First-principles data

Zr4Al3 (space group P6/mmm), Al on Zr's site, the 2d Zr site
functional: r²SCAN + dilute-defect thermodynamics
remark: not checked against measurements
low-T effective defect formation energy, E_f^eff, for the on-stoichiometry crystal: 1.56 eV

substitutional B atom in the topmost atomic layer of the stepped Ru(10-15) surface
functional: RPBE on rescaled rev-vdW-DF2 geometries
remark: the same calculation in rev-vdW-DF2 missed its lab check on pure metals
reaction energy of B-for-Ru substitution by BH3 gas, with 3/2 H2(g) and solid Ru as by-products: -0.99 eV
energy change on moving the impurity to this site from an equivalent site 3.9 Å below the surface: -2.05 eV

non-crystalline SiO2 with an areal fluorine density of 4.1 atoms nm⁻², reaction F* + MoCl5 → Cl* + MoFCl4, 1.45 nm² supercell
functional: optB88-vdW//r²SCAN+rVV10
remark: not checked against measurements; one patch of a glass that a learned potential made; the slab has a lower form
energy change of reaction from isolated reactants to adsorbed products: 0.05 eV
ΔE_r for non-interacting reactants going to non-interacting products: 0.42 eV
energy required to desorb the gaseous product: 0.37 eV

diamond cubic Si, substitutional indium, defect charge -1, concentration 1e20 cm⁻³, carrier-phonon scattering not included
functional: PBEsol (partly with r²SCAN force constants) + T-matrix and Boltzmann transport
remark: the same calculation in r2SCAN missed its lab check on dopants that give free carriers
lattice thermal conductivity reduction at 300 K: 53 %
1/κ_defective − 1/κ_pristine at 300 K: 8.6 m K/kW

low-density non-crystalline InGaZnO4 (mass density 5.53 g/cm³), O atom (neighbours Ga at 1.94 Å (which has 4 O), Ga at 1.98 Å (4 O), Zn at 2.03 Å (4 O), In at 2.32 Å (4 O); 3.52 Å from the defect) at an O vacancy holding one H (charge 0; as H on metal; the missing O was bonded to 1 In and 2 Ga; nearest metals Ga at 1.7 Å, In at 2.3 Å, Ga at 2.5 Å, Ga at 3.5 Å and Zn at 3.6 Å)
functional: r2SCAN
remark: not checked against measurements; a learned potential made the glass; it may ionize in a larger cell; this form is never the stable one in HSE06
¹⁷O isotropic hfcc: -105 MHz
¹⁷O hyperfine principal value (smallest in magnitude): -93.0 MHz
intermediate-magnitude principal value of the ¹⁷O hyperfine tensor: -94.0 MHz
largest-magnitude principal value of the ¹⁷O hyperfine tensor: -128 MHz

diamond-cubic Ge, carbon interstitial, best-case growth conditions for incorporation, μ_C = 0 eV with the elemental standard state as zero
functional: r²SCAN with HSE06 band edges
remark: an unsure finite-size correction; a lower state may be missing; the defect may not keep this charge in a larger cell; not checked against measurements
formation energy at the VBM for charge state +2: 5.43 eV

ZnMe2 adsorbed on bare TiN(100), coverage 0.86 per nm², intact
functional: r²SCAN+rVV10
deformation energy of the surface: 0.13 eV
distortion energy of the adsorbate, E_dist,ads: 0.50 eV
interaction energy (E_int) of the distorted fragments, adsorbate and surface: -1.71 eV
nonlocal dispersion contribution to the adsorption energy: -0.40 eV

Mo(CO)6 on clean W(110), molecular adsorbate, areal density 0.88 nm⁻²
functional: rev-vdW-DF2
remark: the same calculation in r2SCAN+rVV10 missed its lab check; at best metastable, as a reacted form is lower in r2SCAN+rVV10
adsorbate binding energy E_b (more negative = stronger binding): -4.55 eV